2H-MoS2 (P63/mmc) with a substitutional O_S density of 7.7×10²⁰ cm⁻³ (2.08% of the S sublattice), bulk layered crystal, periodic array of neutral dopants, at the undoped r2SCAN+rVV10 lattice, no spin-orbit coupling by HSE06 on r2SCAN+rVV10 geometries (remark: not checked against measurements) → energy of the conduction valley at K relative to the band edge (undoped host) 0.001 eV, change on doping in the energy of the conduction valley at K relative to the band edge -0.080 eV
2H-MoTe2 (P63/mmc) with a substitutional Ru_Mo density of 5.4×10²⁰ cm⁻³ (4.17% of the Mo sublattice), bulk layered crystal, periodic array of neutral dopants, at the undoped r2SCAN+rVV10 lattice, site symmetry mm2, no spin-orbit coupling by LAK on r2SCAN+rVV10 geometries (remark: not checked against measurements; another form is close in energy, and other methods may prefer it) → energy of the conduction valley at K relative to the band edge (undoped host) 0.172 eV, change on doping in the energy of the conduction valley at K relative to the band edge -0.035 eV, depth of the valence valley at K below the valence band edge (undoped host) 0.025 eV, change on doping in the depth of the valence valley at K below the valence band edge 0.001 eV